According to GGA-PBEsol, Sc6ZnTe2 (10-10) in P-62m (6.7 Å film) has a DOS near EF (about ±0.2 eV) of 1.371 states/eV per atom.
According to r2SCAN+SOC, Ta3Ag2 in Fmmm has a DOS near EF (about ±0.4 eV) of 0.583 states/eV per atom.
According to WC, Zr4NO (110) in I4_1md (8.0 Å film) has an E_vac − EF of 2.81 eV.
According to mBEEF, a neutral Y vacancy defect in Li2YBiTe4 in P2/m (32-atom cell, from the pure elements) (remark: doubtful: it includes the strain energy of another functional's geometry) has an E_form of 6.74 eV.